Computed values

crystal  space group  system  method  remark  result
C-type Sc$_2$O$_3$  -  vacancy–hydrogen defect pair (Va$_{\mathrm{Sc}}$–H$_{\mathrm{i}}$)  HSE  the host may rearrange around v_Sc–H_i(+2); the host may rearrange around v_Sc(+2); a lower state of v_Sc(+2) may be missing  E$_{bind}$ (Fermi level at the host's own trapped hole's level, energy cost of separating the pair) 0.38 eV
Na$_3$Ca$_2$BiO$_6$(001)  Fddd  outermost layer Na, subsurface CaO$_2$  r²SCAN  -  calculated E$_g$,surf 2.04 eV
La$_6$Pd$_{13}$Zn$_4$  Im$\bar{3}$m  Pd–Zn exchange defect, charge: 0  r²SCAN  -  formation energy of a close antisite pair 0.91 eV
Y2O3  -  Ti migration by the interstitial mechanism, bixbyite, charge +4  RPA+ on HSE06's orbitals  r2SCAN's barrier changed by -0.51 eV from the smaller supercell to the larger, so it may not be converged in the cell's size; r2SCAN's value in the smaller cell, where this and the later corrections are taken, differs from the larger cell's by 0.52 eV; this method missed its lab check  three-dimensional diffusion barrier 1.86 eV